With PBEsol, we obtain for Ta2Ge (I4/mmm, #139) (in the Ta2Sn lattice) a compression modulus of 119 GPa.
Calculations on ordered VS1.25Se0.5Te0.25 (P3m1, #156) with TASK yield a magnetization M of 0.34 μB/atom.
With HSE06, we obtain for W5Co (Cmmm, #65) an E_f of 0.10 eV/atom.
With MACE-MPA-0 (machine-learned potential), we obtain for Ce2NiRh5B2 (I4/mmm, #139) (remark: without LO-TO splitting) a top zone-centre optical mode of 552 cm^-1.
Calculations on ordered CaAl1.5Ga2.5 (Amm2, #38) with PET-OMAD-S (machine-learned potential) yield an energy difference ΔE with respect to the C222 ordered configuration of 62.51 meV/atom.
With r2SCAN, we obtain for Pb2CPNIBr (Pm) an average electron effective mass of 0.70 m0.
With r2SCANh, we obtain for ZnAl3AsTe4 (P1, #1) a theoretical VBM–CBM gap of 2.54 eV.
With r2SCAN+D4, we obtain for C10H6N2O4 (P-1) a theoretical VBM–CBM gap of 2.22 eV.
Calculations on ordered Sn0.5Ge0.5Se0.5Te0.5 (R3m, #160) with HSE06 yield a theoretical VBM–CBM gap of 0.38 eV.
With r2SCAN, we obtain for YCoC (P42/mmc) a C13 of 65.09 GPa, a C33 of 208.7 GPa, a C44 of 56.10 GPa, a maximum site-projected spin moment of 1.239 Bohr magnetons, a VRH Poisson's ratio of 0.278 and a longitudinal wave velocity of the polycrystalline aggregate of 6.087 km/s.
Calculations on TiMo3S2Te6 (P3m1, #156) (under 3 GPa) with r2SCAN+rVV10 yield a density of electronic states g(E) within roughly 0.4 eV on either side of the Fermi level of 0.288 states/eV per atom.
Calculations on C5H4Br2OS2 (C2/c, #15) (under 3 GPa) with rVV10 yield a lowest q = 0 optical phonon frequency ν_opt (minus sign if imaginary) of 47.70 cm^-1.
Calculations on Ti6CuP2 (P-62m, #189) with HSE06 yield a density of electronic states g(E) within roughly 0.2 eV on either side of the Fermi level of 0.549 states/eV per atom, a Voigt–Reuss–Hill shear modulus of 99.62 GPa, a Young's modulus E in the Hill approximation of 248.0 GPa, a C11 of 307.3 GPa, a C12 of 103.1 GPa and a C13 of 103.8 GPa.
With PET-OMat-S (machine-learned potential), we obtain for La3GeN2 (I4/mmm, #139) a C11 of 88.96 GPa, a C12 of 104.2 GPa, a C13 of 52.84 GPa, a C33 of 113.2 GPa and a C44 of -97.88 GPa.
Calculations on AgCu2GaSe4 (I-42m, #121) with PET-OMat-S (machine-learned potential) yield a Voigt–Reuss–Hill shear modulus of 12.81 GPa, a Young's modulus E in the Hill approximation of 35.86 GPa, a C11 of 71.86 GPa, a C12 of 58.59 GPa, a C13 of 53.20 GPa and a C33 of 64.73 GPa.
Calculations on Co3Fe5 (Pmm2) with PBEsol (remark: doubtful: it relaxed to a cell whose proportions differ from the given one's by over 8%) yield a magnetization M of 0.51 μB/atom.